{"compound": "SrO-terminated SrMoO3(001) top electrode / P4mm BaTiO3(001) / SrO-terminated SrRuO3(001) bottom electrode stack in short circuit", "system": "17 cation planes thick, ending in TiO2, cubic perovskite SrRuO3 and cubic perovskite SrMoO3 strained to fit the film, abrupt single-domain model, polarized away from the top interface, reached by spontaneous reversal from the opposite polarity, at the interface that the polarization points away from", "method": "r²SCAN+rVV10", "remark": "not checked against measurements", "areal density of contacts from the film's Ti to the electrode's O [per nm²]": 6.4, "shortest length of contacts from the film's Ti to the electrode's O [Å]": 2.04, "mean length of contacts from the film's Ti to the electrode's O [Å]": 2.04, "areal density of contacts from the film's O to the electrode's Sr [per nm²]": 25.4, "shortest length of contacts from the film's O to the electrode's Sr [Å]": 2.64, "mean length of contacts from the film's O to the electrode's Sr [Å]": 2.64}